DFT results

At the the study of doping limits (r²SCAN, against HSE06's band edges) level, CdZnSn2O6 (Pmc21) shows an n-type doping limit below the conduction band minimum of -1.02 eV and a p-type pinning level E<sub>pin</sub> − E<sub>VBM</sub> of 2.01 eV.
At the derived from HSE06, and from the study of self-trapping (r²SCAN, with the carrier's self-interaction removed), with any spin-orbit correction level, K2Ti2O3Se2 (C2/m) shows a calculated band gap (including any spin-orbit correction) minus the self-trapped hole level depth of 1.45 eV.
According to r²SCAN, monoclinic Ti<sub>2</sub>Hf<sub>5</sub>NaSi<sub>7</sub>Te<sub>7</sub> (Cc, #9) has a calculated density of 6.50 g/cm3, a decomposition energy ΔE<sub>d</sub> (compound minus competing phases) of 42 meV/atom, a cohesive energy E<sub>c</sub> of 4.90 eV/atom and a total density of states (TDOS) at E<sub>F</sub> of 0.28 per eV per atom.
At the r²SCAN+rVV10 level, tetragonal SnAlBiO<sub>6</sub> (P4<sub>2</sub>nm, #102) shows a volume of 11.4 Å3/atom.